Ti3W3Ge2Si [P-62m] by DFT-PBEsol => ΔH_f -0.44 eV atom⁻¹
SrPdH₄ [Immm, no. 71] by vdW-DF2 => ΔH_f -0.42 eV atom⁻¹
Lu2Rh2Sb [Immm] by PET-OMat-S (machine-learned potential) => ΔH_f -0.89 eV atom⁻¹
MgSc₄Zr [P4/mmm, no. 123] by optB88-vdW => ΔH_f 0.00 eV atom⁻¹
MgCdHg₂S₄ [Pm, no. 6] by hybrid DFT (HSE06) => ΔH_f -0.71 eV atom⁻¹
Ta₈AlGaGe₂ [P422, no. 89] by hybrid DFT (HSE06) => ΔH_f -0.38 eV atom⁻¹
ZrIrAuIn [F4̄3m, no. 216] by DFT (r2SCAN) => ΔH_f -0.52 eV atom⁻¹
CdZn₃Se₂Te₂ [R3m, no. 160] by DFT (r2SCAN) => ΔH_f -0.63 eV atom⁻¹
BaSrGe [F4̄3m, no. 216] by PET-OMAD-S (machine-learned potential) => ΔH_f -0.50 eV atom⁻¹
KTlO₂ [P6₃/mmc, no. 194] by DFT-PBEsol => ΔH_f -1.10 eV atom⁻¹
NiAu₇ [Fm3̄m, no. 225] by DFT (LDA) => ΔH_f 0.05 eV atom⁻¹
Mg₂SeTe [P4/mmm, no. 123] by hybrid DFT (HSE06) => ΔH_f -1.13 eV atom⁻¹
Cs2AlCl5 [I4mm] by DFT (r2SCAN) => ΔH_f -2.11 eV atom⁻¹
MgHgSn₂P₄ [I4̄, no. 82] by hybrid DFT (HSE06) => ΔH_f -0.21 eV atom⁻¹
BaAu₂In₂ [I4/mmm, no. 139] by PET-OMAD-S (machine-learned potential) => ΔH_f -0.54 eV atom⁻¹
MgMn₂Au₃ [P4/mmm, no. 123] by hybrid DFT (HSE06) (remark: not the ground state) => ΔH_f -0.45 eV atom⁻¹
KNaMgSiS4 [I222] by r²SCAN+D3(BJ)-ATM => ΔH_f -1.39 eV atom⁻¹
V₈NiPd [Cmmm, no. 65] by SCAN+rVV10 (remark: doubtful: it includes the strain energy of another functional's geometry) => ΔH_f -0.08 eV atom⁻¹
Pb₆S₂TeSe₃ [Cm, no. 8] by hybrid DFT (HSE06) => ΔH_f -0.56 eV atom⁻¹
CsRbCu₂BrCl₃ [Cm, no. 8] by hybrid DFT (HSE06) => ΔH_f -1.34 eV atom⁻¹
Zr₃RhAl₃Ge₂ [P6̄2m, no. 189] by mBEEF => ΔH_f -0.82 eV atom⁻¹
VRh [Pm3̄m, no. 221] by rSCAN => ΔH_f -0.29 eV atom⁻¹
Sn₂PbSiO₈ [Cmmm, no. 65] by DFT-PBEsol => ΔH_f -1.70 eV atom⁻¹
MgZn₃SSe₃ [P3m1, no. 156] by SCAN+rVV10 => ΔH_f -0.95 eV atom⁻¹